First-principles data

* monoclinic HfO2, space group P21/c, anion-doped with carbon (3.12% of anion sites) and containing 3.12% compensating oxygen vacancies, Hf32C2O60 periodic cell, no epitaxial constraint, relaxed lattice: r²SCAN+rVV10 mean Z* of Hf 5.03 e, mean Z* of C -3.24 e, mean Z* of O -2.57 e